Calculated properties

Crystal  Case  Method  Remark  log10 of the net rate per site in s⁻¹ at 150 °C, for this reaction in the absence of competing ones  log10 of the net rate per site in s⁻¹ at 250 °C, for this reaction in the absence of competing ones  log10 of the net rate per site in s⁻¹ at 350 °C, for this reaction in the absence of competing ones
OH-terminated amorphous SiO2 (4.1 OH nm⁻²)  reaction O-[C5H13O2Si]* + Hf(MeCp)2Me(OMe) → O-Hf(MeCp)2(OMe)* + [C5H13O2Si]Me (Hf(MeCp)2Me(OMe) = methoxo(methyl)bis(methylcyclopentadienyl)hafnium) at a full inhibitor layer of trimethoxy(propyl)silane (bound by Si(nPr)(OMe)3 + H* → SiC5H13O2* + CH4O; 2.8 per nm²), less one molecule per cell,, 1.45 nm² surface unit cell, gas-phase pressure of 10 Pa  transition-state theory on HSE06-D3(BJ)//r²SCAN+rVV10  not checked against measurements; a spectator ligand has slipped on or left its metal; an unconfirmed saddle; one patch of a glass that a learned potential made; the separated products may be too high; the slab has a lower form; with estimated vibrations  -23.9  -19.9  -17.2